1. amorphous HfO2 with 6.7 OH per nm², reaction HfCl4 → HfCl3* + Cl* at a full inhibitor layer of FC6H4NH2 (bound by FC6H4NH2 + OH* → C6H5NF* + H2O; 3.3 per nm²), 1.19 nm² cell: rev-vdW-DF2//r2SCAN+rVV10 (remark: not checked against measurements; one patch of a glass that a learned potential made) reaction energy to the adsorbed products, relative to the separated reactants -1.27 eV
2. bare TiN(100) surface, reaction C6H18NSi2* → CH3* + C5H15NSi2* at a full inhibitor layer of hexamethyldisilazane (bound by SiMe3(NHSiMe3) → Si2C6H18N* + ½ H2; 1.7 per nm²), 1.78 nm² cell: RPBE//r2SCAN+rVV10 (remark: r2SCAN+rVV10 missed its lab check on layers' densities and losses; the products may lie far above their lowest places) reaction energy with products adsorbed 1.38 eV